| Compound | Case | Theory | Remark | Quadrupole coupling C_Q of ¹⁷O [MHz] |
|---|---|---|---|---|
| a-InGaZnO$_4$ obtained at a quenching rate of 3 K ps⁻¹ | O atom (bonded to 2 In, 1 Ga and 2 Zn; to 2 In, 1 Ga and 1 Zn without the defect; 2.43 Å from the defect) at an O vacancy (charge +2; the missing O was bonded to 1 In, 1 Ga and 2 Zn; nearest metals Zn at 2.1 Å, Zn at 2.2 Å, Ga at 2.2 Å, In at 2.3 Å and Ga at 2.9 Å) | HSE06 on r2SCAN geometries | such values missed their lab check; a learned potential made the glass | -1.92 |